Computed values

When a C atom (in C6H18N3O3Sn; bonded to 2 H, N and O) of the adsorbed product of the step O-Sn(NMe2)3* + O3 → O-Sn(NMe2)2(NMeCH2-OOOH)* (earlier: Sn(NMe2)4 binds at O-H and loses NMe2 as HNMe2) on α-cristobalite SiO$_{2}$(101) surface with 4.9 single silanol groups per nm² (at a coverage of 0.61/nm²) is calculated with PBEsol ΔSCF on r²SCAN+rVV10 geometries (remark: not checked against measurements; the product may have lower forms), the core-level C 1s binding-energy shift (relative to C bonded to 3 H and N in gaseous Sn(NMe2)4) is 2.09 eV.